Calculated properties

formula, symmetry, case, method, total magnetic moment per atom [μ_B/atom]
Fe₃GaAl₂, P4/mmm, "(110) surface plane, 8.1 Å slab", r2SCAN meta-GGA, 1.07